harmonic transition-state theory on rev-vdW-DF2 gives the surface reaction Si₂H₆* → SiH₃SiH₂* + H* on the Ni-terminated δ-Ni₂Si(100) surface (axes b < a < c) (remark: this method missed its lab check on barriers; it probably has a faster way to split) a log10 of the forward rate constant in s⁻¹ (200 °C) of 13.0, a log10 of the forward rate constant in s⁻¹ (300 °C) of 13.1, a log10 of the forward rate constant in s⁻¹ (400 °C) of 13.1 and a log10 of the reaction probability per collision from the gas (300 °C) of 0.0.
harmonic transition-state theory on rev-vdW-DF2 gives the loss of one Cl atom from adsorbed BHCl to the Ir(111) surface, leaving BH* and Cl* (remark: this method missed its lab check on barriers) a log10 of the forward rate constant in s⁻¹ (200 °C) of 12.1, a log10 of the forward rate constant in s⁻¹ (300 °C) of 12.3, a log10 of the forward rate constant in s⁻¹ (400 °C) of 12.4 and a log10 of the backward rate constant in s⁻¹ (300 °C, per site at unit coverages) of 7.0.
harmonic transition-state theory on r²SCAN+rVV10//rev-vdW-DF2 predicts that the reaction Ti(cyclo[CCHCHCHCH])Cl3* → TiCl3* + cyclo[CCHCHCHCH]* on Si-terminated C54-TiSi2(111) (remark: the same calculation in rev-vdW-DF2 missed its lab check on barriers) has a log10 of the forward rate constant in s⁻¹ (200 °C) of -0.3, a log10 of the forward rate constant in s⁻¹ (300 °C) of 2.0 and a log10 of the forward rate constant in s⁻¹ (400 °C) of 3.7.
harmonic transition-state theory on r²SCAN+rVV10//rev-vdW-DF2 predicts that the reaction Al(C2H5)2(MeCp)* → Al(C2H5)(MeCp)* + C2H5* on Al/Sc-terminated Al3Sc(111) (remark: the same calculation in rev-vdW-DF2 missed its lab check on barriers) has a log10 of the forward rate constant in s⁻¹ (200 °C) of 7.2, a log10 of the forward rate constant in s⁻¹ (300 °C) of 8.1, a log10 of the forward rate constant in s⁻¹ (400 °C) of 8.7, a log10 of the backward rate constant in s⁻¹ (300 °C, per site at unit coverages) of 6.6 and a log10 of the reaction probability per collision from the gas (300 °C) of 0.0.
harmonic transition-state theory on rev-vdW-DF2 gives the reaction Ru(CH3C(O)CHC(CH2)O)(acac)* → Ru(acac)* + CH3C(O)CHC(CH2)O* on Ru(10-11) (acac: acetylacetonate) (remark: this method missed its lab check on barriers) a log10 of the forward rate constant in s⁻¹ (200 °C) of 0.1, a log10 of the forward rate constant in s⁻¹ (300 °C) of 2.8 and a log10 of the forward rate constant in s⁻¹ (400 °C) of 4.7.
harmonic transition-state theory on optB88-vdW//rev-vdW-DF2 predicts that the reaction SiH4* → SiH3* + H* on Co/Si-terminated CoSi(100) precovered with 20.5 Co per nm² (1.17 nm² cell) (remark: the same calculation in rev-vdW-DF2 missed its lab check on clean surfaces' barriers; it may split as it lands; the barrier may be too low, as DFT didn't follow the whole path) has a log10 of the forward rate constant in s⁻¹ (200 °C) of 12.6, a log10 of the forward rate constant in s⁻¹ (300 °C) of 12.6 and a log10 of the forward rate constant in s⁻¹ (400 °C) of 12.6.
harmonic transition-state theory on optB88-vdW//rev-vdW-DF2 predicts that Mo(HCl)(NH₂)Cl₃* dissociation to Mo(NH₂)Cl₃* + HCl* on β-Mo₂N(001) (Mo/N termination) (remark: the same calculation in rev-vdW-DF2 missed its lab check on barriers) has a log10 of the forward rate constant in s⁻¹ (200 °C) of 10.7, a log10 of the forward rate constant in s⁻¹ (300 °C) of 11.1, a log10 of the forward rate constant in s⁻¹ (400 °C) of 11.3 and a log10 of the backward rate constant in s⁻¹ (300 °C, per site at unit coverages) of 9.9.
harmonic transition-state theory on rev-vdW-DF2 predicts that the reaction C2H5* → C2H4* + H* on Al-terminated θ-CuAl2(001) precovered with 4.1 C2H5 per nm² (in-plane cell area 1.46 nm²) (remark: this method missed its lab check on clean surfaces' barriers; the surface itself rearranges) has a log10 of the forward rate constant in s⁻¹ (200 °C) of -0.2, a log10 of the forward rate constant in s⁻¹ (300 °C) of 2.1, a log10 of the forward rate constant in s⁻¹ (400 °C) of 3.8 and a log10 of the backward rate constant in s⁻¹ (300 °C, per site at unit coverages) of 3.2.
harmonic transition-state theory on r²SCAN+rVV10//rev-vdW-DF2 gives the reaction SiH3SiH2SiH2* → SiH2SiH2* + SiH3* on Si-terminated ZrSi2(021) (axes c < a < b) (remark: the same calculation in rev-vdW-DF2 missed its lab check on barriers) a log10 of the forward rate constant in s⁻¹ (200 °C) of 7.6, a log10 of the forward rate constant in s⁻¹ (300 °C) of 8.5, a log10 of the forward rate constant in s⁻¹ (400 °C) of 9.1 and a log10 of the backward rate constant in s⁻¹ (300 °C, per site at unit coverages) of -6.6.
harmonic transition-state theory on optB88-vdW//rev-vdW-DF2 predicts that *Rh(CH₂CHCH₂)₃ → *Rh(CH₂CHCH₂)₂(CH₂CHCH) + *H on Rh(111) predosed with hydrogen to 12.7 atoms nm⁻² (in-plane cell area 1.57 nm²) (remark: the same calculation in rev-vdW-DF2 missed its lab check on clean surfaces' barriers; may be too fast, as any rise to the separated fragments isn't counted) has a log10 of the forward rate constant in s⁻¹ (200 °C) of 7.9, a log10 of the forward rate constant in s⁻¹ (300 °C) of 8.7 and a log10 of the forward rate constant in s⁻¹ (400 °C) of 9.3.
harmonic transition-state theory on rev-vdW-DF2 gives SiH₃N(C(CH₃)(NCH(CH₃)₂))(CH(CH₃)₂)* → SiH₂N(C(CH₃)(NCH(CH₃)₂))(CH(CH₃)₂)* + H* on the Ni/Si-terminated NiSi(111) surface (remark: this method missed its lab check on barriers) a log10 of the forward rate constant in s⁻¹ (200 °C) of 10.8, a log10 of the forward rate constant in s⁻¹ (300 °C) of 11.1, a log10 of the forward rate constant in s⁻¹ (400 °C) of 11.3, a log10 of the backward rate constant in s⁻¹ (300 °C, per site at unit coverages) of -1.7 and a log10 of the reaction probability per collision from the gas (300 °C) of 0.0.
harmonic transition-state theory on r²SCAN+rVV10//rev-vdW-DF2 gives the reaction CH3C(O)CHCCH2* + O* → CH3C(O)CHCCH* + OH* on Mo(321) (remark: the same calculation in rev-vdW-DF2 missed its lab check on barriers) a log10 of the forward rate constant in s⁻¹ (200 °C, per site at unit coverages) of 1.3, a log10 of the forward rate constant in s⁻¹ (300 °C, per site at unit coverages) of 3.4, a log10 of the forward rate constant in s⁻¹ (400 °C, per site at unit coverages) of 4.9 and a log10 of the backward rate constant in s⁻¹ (300 °C, per site at unit coverages) of 2.0.
harmonic transition-state theory on optB88-vdW//rev-vdW-DF2 gives breakdown of CCN already adsorbed on Si-terminated NiSi₂(111) into CN* and adsorbed C (remark: the same calculation in rev-vdW-DF2 missed its lab check on barriers) a log10 of the forward rate constant in s⁻¹ (200 °C) of -5.7, a log10 of the forward rate constant in s⁻¹ (300 °C) of -2.2, a log10 of the forward rate constant in s⁻¹ (400 °C) of 0.2 and a log10 of the backward rate constant in s⁻¹ (300 °C, per site at unit coverages) of 4.8.
harmonic transition-state theory on optB88-vdW//rev-vdW-DF2 predicts that SiH₃SiH₂SiH₂* dissociation to SiH₂SiH₂* + SiH₃* on Mo₃Si(110)-Si (remark: the same calculation in rev-vdW-DF2 missed its lab check on barriers; an adsorbate has partly split) has a log10 of the forward rate constant in s⁻¹ (200 °C) of 9.8, a log10 of the forward rate constant in s⁻¹ (300 °C) of 10.2 and a log10 of the forward rate constant in s⁻¹ (400 °C) of 10.6.
harmonic transition-state theory on optB88-vdW//rev-vdW-DF2 gives the reaction HI* → H* + I* on Al/Rh-terminated RhAl(110) (remark: the same calculation in rev-vdW-DF2 missed its lab check on barriers; the saddle is mainly another motion than the bond's breaking) a log10 of the forward rate constant in s⁻¹ (200 °C) of 12.1, a log10 of the forward rate constant in s⁻¹ (300 °C) of 12.2, a log10 of the forward rate constant in s⁻¹ (400 °C) of 12.2, a log10 of the backward rate constant in s⁻¹ (300 °C, per site at unit coverages) of -3.0 and a log10 of the reaction probability per collision from the gas (300 °C) of 0.0.
harmonic transition-state theory on rev-vdW-DF2 predicts that SiCl₃CH₃_ads → SiCl₂CH₃_ads + Cl_ads on silicon-terminated tetragonal MoSi₂(112) (remark: this method missed its lab check on barriers) has a log10 of the forward rate constant in s⁻¹ (200 °C) of 4.3, a log10 of the forward rate constant in s⁻¹ (300 °C) of 5.7, a log10 of the forward rate constant in s⁻¹ (400 °C) of 6.6, a log10 of the backward rate constant in s⁻¹ (300 °C, per site at unit coverages) of -5.3 and a log10 of the reaction probability per collision from the gas (300 °C) of -7.0.
harmonic transition-state theory on optB88-vdW//rev-vdW-DF2 predicts that the reaction TiI4* + Al* → TiI3* + AlI* on Al-terminated γ-TiAl(110) (remark: the same calculation in rev-vdW-DF2 missed its lab check on barriers; an adsorbed state has a lower form, perhaps behind a barrier; DFT didn't follow the whole path) has a log10 of the forward rate constant in s⁻¹ (200 °C, per site at unit coverages) of 10.7, a log10 of the forward rate constant in s⁻¹ (300 °C, per site at unit coverages) of 11.0 and a log10 of the forward rate constant in s⁻¹ (400 °C, per site at unit coverages) of 11.1.
harmonic transition-state theory on r²SCAN+rVV10//rev-vdW-DF2 predicts that the loss of one O atom from adsorbed HCOOH to the Ni(111) surface, leaving CHOH* and O* (remark: the same calculation in rev-vdW-DF2 missed its lab check on barriers) has a log10 of the forward rate constant in s⁻¹ (200 °C) of 1.2, a log10 of the forward rate constant in s⁻¹ (300 °C) of 3.1, a log10 of the forward rate constant in s⁻¹ (400 °C) of 4.4, a log10 of the backward rate constant in s⁻¹ (300 °C, per site at unit coverages) of 3.6 and a log10 of the reaction probability per collision from the gas (300 °C) of -6.2.
harmonic transition-state theory on rev-vdW-DF2 gives the surface reaction CH₃CHCH₂_ads → CH₂CHCH₂_ads + H_ads on CoSi₂(110), Co/Si termination (remark: this method missed its lab check on barriers) a log10 of the forward rate constant in s⁻¹ (200 °C) of 4.9, a log10 of the forward rate constant in s⁻¹ (300 °C) of 6.3, a log10 of the forward rate constant in s⁻¹ (400 °C) of 7.3, a log10 of the backward rate constant in s⁻¹ (300 °C, per site at unit coverages) of 9.3 and a log10 of the reaction probability per collision from the gas (300 °C) of -0.4.
harmonic transition-state theory on r²SCAN+rVV10//rev-vdW-DF2 predicts that Co(CH₂CCH₂)(CO)* → Co(CH₂CCH₂)* + CO* on Co(0001) (remark: the same calculation in rev-vdW-DF2 missed its lab check on barriers) has a log10 of the forward rate constant in s⁻¹ (200 °C) of 8.9, a log10 of the forward rate constant in s⁻¹ (300 °C) of 9.7, a log10 of the forward rate constant in s⁻¹ (400 °C) of 10.2 and a log10 of the backward rate constant in s⁻¹ (300 °C, per site at unit coverages) of 8.7.
harmonic transition-state theory on optB88-vdW//rev-vdW-DF2 predicts that the reaction Al(acac)(CH3)2* → Al(acac)(CH3)* + CH3* on Al/Ir-terminated IrAl(110) (acac: acetylacetonate) (remark: the same calculation in rev-vdW-DF2 missed its lab check on barriers; a bond is so stretched that an adsorbate may be little more than its pieces) has a log10 of the forward rate constant in s⁻¹ (200 °C) of 10.9, a log10 of the forward rate constant in s⁻¹ (300 °C) of 11.3 and a log10 of the forward rate constant in s⁻¹ (400 °C) of 11.6.
harmonic transition-state theory on rev-vdW-DF2 predicts that the reaction Ta(N(CH3)2)3(NH)* + H* → Ta(N(CH3)2)2(NH)* + HN(CH3)2* on N-terminated ε-TaN(10-11) (remark: this method missed its lab check on barriers; the saddle is only one stage's, and another may be higher; a much lower path may exist; DFT didn't follow the whole path) has a log10 of the forward rate constant in s⁻¹ (200 °C, per site at unit coverages) of -8.0, a log10 of the forward rate constant in s⁻¹ (300 °C, per site at unit coverages) of -4.3, a log10 of the forward rate constant in s⁻¹ (400 °C, per site at unit coverages) of -1.7 and a log10 of the backward rate constant in s⁻¹ (300 °C, per site at unit coverages) of -5.2.
harmonic transition-state theory on optB88-vdW//rev-vdW-DF2 gives the loss of one H atom from adsorbed CHCHCHCHCHCHCCH to the Cu(111) surface, leaving CHCHCHCHCHCHCC* and H* (remark: the same calculation in rev-vdW-DF2 missed its lab check on barriers) a log10 of the forward rate constant in s⁻¹ (200 °C) of 0.4, a log10 of the forward rate constant in s⁻¹ (300 °C) of 2.8, a log10 of the forward rate constant in s⁻¹ (400 °C) of 4.4 and a log10 of the backward rate constant in s⁻¹ (300 °C, per site at unit coverages) of 4.4.
harmonic transition-state theory on r²SCAN+rVV10//rev-vdW-DF2 predicts that the fragmentation of surface-bound Al(CH₃CH(CH₂)CH₃)Br₂ into AlBr₂ and CH₃CH(CH₂)CH₃ adsorbates on the aluminum-terminated (110) facet of Al₃Ta (remark: the same calculation in rev-vdW-DF2 missed its lab check on barriers) has a log10 of the forward rate constant in s⁻¹ (200 °C) of 6.9, a log10 of the forward rate constant in s⁻¹ (300 °C) of 7.9, a log10 of the forward rate constant in s⁻¹ (400 °C) of 8.6, a log10 of the backward rate constant in s⁻¹ (300 °C, per site at unit coverages) of 12.6 and a log10 of the reaction probability per collision from the gas (300 °C) of 0.0.